Within hybrid DFT (HSE06), Ge substituting for Sn in CaPd4In2Sn (R-3m) (25% Ge) is found to have a density of states within about 0.4 eV of the Fermi energy of 0.284 states/eV per atom.

GdMnSi (P4/nmm) was studied in BEEF-vdW, where its density of states within about 0.4 eV of the Fermi energy equals 0.776 states/eV per atom, its spin polarization P close to the Fermi level equals -17.05 % and its maximum atom-resolved spin moment equals 6.907 Bohr magnetons.

Within DFT (LDA), Hf substituting for V in VW2B2 (P4/mbm) (1 in 6) is found to have a density of states within about 0.4 eV of the Fermi energy of 0.463 states/eV per atom.

Within DFT (PBEsol), a neutral missing Ag atom (V$_{Ag}$) (next to 12 Ag) in RhAg$_7$ (Fm$\bar{3}$m, #225) (supercell of 32 atoms) is found to have a density of states within about 0.4 eV of the Fermi energy of 0.484 states/eV per atom.

Within DFT (PBEsol), Ti$_3$Si$_2$ (P4/mbm, #127) is found to have a density of states within about 0.4 eV of the Fermi energy of 0.784 states/eV per atom.

A Ga dopant on an In site (Ga$_{In}$) in ScRhCoIn (F$\bar{4}$3m, #216) (1-in-8 replacement) was studied in MS-PBEl, where its density of states within about 0.4 eV of the Fermi energy equals 0.380 states/eV per atom.

ScNi$_9$In$_2$ (C2/m, #12) was studied in DFT (PBEsol), where its density of states within about 0.4 eV of the Fermi energy equals 1.141 states/eV per atom, its spin polarization P close to the Fermi level equals -17.84 % and its maximum atom-resolved spin moment equals 0.278 Bohr magnetons.

Y3C (Immm) was studied in DFT (PBEsol), where its density of states within about 0.4 eV of the Fermi energy equals 1.151 states/eV per atom.